We ran LAK on r²SCAN geometries on a Ga atom (bonded to 4 O; 3.95 Å from the defect) at an O vacancy (charge 0; the missing O was bonded to 2 In, 1 Ga and 1 Zn; nearest metals Ga at 1.4 Å, In at 2.0 Å, Zn at 2.5 Å, In at 2.7 Å and Zn at 3.2 Å) in non-crystalline InGaZnO4 (remark: such values missed their lab check; a learned potential made the glass) and found that its ⁷¹Ga quadrupolar coupling constant C_Q is 9.8 MHz.
When a Ga atom (bonded to 4 O at 1.85 to 1.89 Å) (the higher in coupling of 2 such) in non-crystalline Ga2O3 (defect-free, quenched sample 1) is calculated with r²SCAN (remark: such values missed their lab check; a learned potential made the glass; the sign means little, as η is near 1), the ⁷¹Ga quadrupolar coupling constant C_Q is 10.6 MHz and the quadrupolar asymmetry parameter ηQ is 0.90.
We ran r²SCAN on a Ga atom (bonded to 4 O; to 5 O without the defect; 2.50 Å from the defect) at an O vacancy (charge +2; the missing O was bonded to 2 In, 1 Ga and 1 Zn; nearest metals Zn at 2.0 Å, In at 2.3 Å, In at 2.4 Å, Ga at 2.5 Å and Ga at 2.7 Å) in amorphous In-Ga-Zn-O (In:Ga:Zn = 4:2:3) (remark: such values missed their lab check; a learned potential made the glass) and found that its ⁷¹Ga quadrupolar coupling constant C_Q is 35.6 MHz and its quadrupolar asymmetry parameter ηQ is 0.18.
We ran LAK on r²SCAN geometries on a Ga atom (bonded to 5 O; 2.51 Å from the defect) at an O vacancy holding one H (charge +1; as H on metal; the missing O was bonded to 1 In, 1 Ga and 1 Zn; nearest metals Zn at 1.7 Å, In at 2.1 Å, Ga at 2.5 Å, Ga at 3.0 Å and Zn at 3.6 Å) in amorphous In-Ga-Zn-O (In:Ga:Zn = 2:1:1) (remark: such values missed their lab check; a learned potential made the glass; includes a lasting rearrangement of the glass) and found that its ⁷¹Ga quadrupolar coupling constant C_Q is 11.9 MHz.
When a Ga atom (bonded to 4 O; 2.30 Å from the defect) at an O vacancy holding two H (charge +2; as one H on metal and a hydroxyl; the missing O was bonded to 2 In and 2 Zn; nearest metals Zn at 1.8 Å, In at 2.1 Å, In at 2.4 Å, Zn at 3.0 Å and Ga at 3.4 Å) in amorphous In-Ga-Zn oxide (In:Ga:Zn = 1:1:2) is calculated with LAK on r²SCAN geometries (remark: such values missed their lab check; a learned potential made the glass), the ⁷¹Ga quadrupolar coupling constant C_Q is 10.7 MHz.
We ran LAK on r²SCAN geometries on a Ga atom (bonded to 4 O; 3.51 Å from the defect) at an O vacancy (charge +2; the missing O was bonded to 1 In and 3 Zn; nearest metals Zn at 2.2 Å, In at 2.3 Å, Zn at 2.5 Å, Zn at 2.5 Å and Zn at 3.4 Å) in amorphous In-Ga-Zn-O (In:Ga:Zn = 3:1:2) (remark: such values missed their lab check; a learned potential made the glass) and found that its ⁷¹Ga quadrupolar coupling constant C_Q is 12.4 MHz.
We ran r²SCAN on a Ga atom (bonded to 4 O; 3.48 Å from the defect) at an O vacancy holding two H (charge +2; as one H on metal and a hydroxyl; the missing O was bonded to 1 In and 2 Ga; nearest metals In at 2.0 Å, Ga at 2.2 Å, Ga at 2.2 Å, Ga at 3.2 Å and In at 3.3 Å) in a-In-Ga-O (cation ratio In:Ga = 1:1) (remark: such values missed their lab check; a learned potential made the glass; the structure isn't a minimum in HSE06) and found that its ⁷¹Ga quadrupolar coupling constant C_Q is -18.8 MHz and its quadrupolar asymmetry parameter ηQ is 0.43.
We ran LAK on r²SCAN geometries on a Ga atom (bonded to 4 O at 1.81 to 1.90 Å) in amorphous In-Ga-Zn-O (In:Ga:Zn = 1:4:1) (defect-free, quenched sample 1) (remark: such values missed their lab check; a learned potential made the glass) and found that its ⁷¹Ga quadrupolar coupling constant C_Q is 15.5 MHz.
We ran r²SCAN on a Ga atom (bonded to 4 O; 3.94 Å from the defect) at an O vacancy holding two H (charge 0; as two H on metals; the missing O was bonded to 3 In and 1 Ga; nearest metals Ga at 1.9 Å, In at 2.2 Å, In at 2.3 Å, In at 2.5 Å and In at 3.4 Å) in a-In-Ga-O (cation ratio In:Ga = 2:1) (remark: such values missed their lab check; a learned potential made the glass) and found that its ⁷¹Ga quadrupolar coupling constant C_Q is 15.2 MHz and its quadrupolar asymmetry parameter ηQ is 0.64.
When a Ga atom (bonded to 5 O at 1.87 to 2.14 Å) in amorphous In-Ga-Zn-O (In:Ga:Zn = 2:2:1) (defect-free, quenched sample 6) is calculated with r²SCAN with semicore states (remark: such values missed their lab check; a learned potential made the glass), the ⁷¹Ga quadrupolar coupling constant C_Q is -12.2 MHz.
We ran HSE06 on r²SCAN geometries on a Ga atom (with a share of the trapped electrons; neighbours O at 1.89, 1.92 and 1.94 Å; nearest metal Zn at 2.38 Å; 3.25 Å from the defect) at interstitial H (charge -1; as a hydroxyl; nearest metals Zn at 2.4 Å, Zn at 2.5 Å, Ga at 2.5 Å, Zn at 2.8 Å and In at 3.1 Å) in amorphous In-Ga-Zn-O (In:Ga:Zn = 1:3:2) (remark: such values missed their lab check; a learned potential made the glass; metals trap two of the electrons, and in HSE06 such forms are almost never as stable as charge +1; includes a lasting rearrangement of the glass) and found that its ⁷¹Ga quadrupolar coupling constant C_Q is -32.4 MHz and its quadrupolar asymmetry parameter ηQ is 0.15.
When a Ga atom (bonded to 6 O at 1.89 to 2.16 Å) in amorphous In-Ga oxide (In:Ga = 1:5) (defect-free, quenched sample 1) is calculated with r²SCAN (remark: such values missed their lab check; a learned potential made the glass), the ⁷¹Ga quadrupolar coupling constant C_Q is -5.1 MHz and the quadrupolar asymmetry parameter ηQ is 0.57.
We ran HSE06 on r²SCAN geometries on a Ga atom (bonded to 4 O; 3.15 Å from the defect) at interstitial H (charge -1; as H on metal; nearest metals In at 1.9 Å, In at 2.3 Å, In at 2.9 Å, Ga at 3.1 Å and Ga at 3.4 Å) in amorphous In-Ga-Zn oxide (In:Ga:Zn = 10:1:1) (remark: such values missed their lab check; a learned potential made the glass; usually not the lowest form at this charge) and found that its ⁷¹Ga quadrupolar coupling constant C_Q is -15.8 MHz.
When a Ga atom (bonded to 4 O at 1.82 to 1.90 Å) in a-Ga-Zn-O (cation ratio Ga:Zn = 1:2) (defect-free, quenched sample 1) is calculated with LAK on r²SCAN geometries (remark: such values missed their lab check; a learned potential made the glass), the ⁷¹Ga quadrupolar coupling constant C_Q is -10.2 MHz.
When a Ga atom (bonded to 5 O; 3.34 Å from the defect) at an O vacancy holding one H (charge +1; as H on metal; the missing O was bonded to 3 Ga; nearest metals Ga at 1.8 Å, Ga at 2.2 Å, Ga at 2.4 Å, Ga at 3.3 Å and Ga at 3.5 Å) in a-Ga-Zn-O (cation ratio Ga:Zn = 5:1) is calculated with r²SCAN (remark: such values missed their lab check; a learned potential made the glass; the sign means little, as η is near 1), the ⁷¹Ga quadrupolar coupling constant C_Q is 8.9 MHz and the quadrupolar asymmetry parameter ηQ is 0.93.
When a Ga atom (bonded to 4 O; 3.77 Å from the defect) at an O vacancy (charge +2; the missing O was bonded to 2 Ga and 1 Zn; nearest metals Zn at 2.2 Å, Ga at 2.3 Å, Ga at 2.3 Å, Ga at 3.0 Å and Ga at 3.2 Å) in amorphous In-Ga-Zn-O (In:Ga:Zn = 1:2:1) is calculated with r²SCAN (remark: such values missed their lab check; a learned potential made the glass; the sign means little, as η is near 1), the ⁷¹Ga quadrupolar coupling constant C_Q is 7.3 MHz and the quadrupolar asymmetry parameter ηQ is 0.97.